DFT results

formula, space group, system, method, result
Sn2GeC, P-4m2, "+2% biaxial strain in the (001) plane, other dimensions held", PET-OMat-S (machine-learned potential), "energy relative to the unstrained cell 8.208 meV/atom; mean in-plane stress, positive in tension 2.868 GPa"
tetragonal CuRuTaTi, P4mm, -, r2SCAN, volume 15 Å³/atom
rhombohedral Ga3NO3, R-3m, -, HSE06@PBE, calculated smallest direct gap 3.052 eV
AlNbC2, P63mc, on the lattice of GaNbC2, HSE06@PBE, calculated smallest direct gap 1.954 eV
hexagonal AlB2Ga3P6, P-6m2, -, PBE+D3(BJ), energy of formation 0.3 eV/atom
trigonal Al2BiO6Y, P-3m1, -, MACE-MPA-0 (machine-learned potential), volume 13 Å³/atom
tetragonal Al3Co2FeNi2, I4mm, -0.8% axial strain in the [100] direction, PBEsol, lattice constant c 11.22 Å; density 6.784 g/cm³; mean distance to the nearest neighbour 2.430 Å; shortest distance from Co to its first shell of neighbours 2.406 Å; longest distance from Co to its first shell of neighbours 2.851 Å; mean transverse strain 0.229 %
Sb2AlP2As, P3m1, on the lattice of In2AlP2As, r2SCAN+D4, calculated band gap 0.0 eV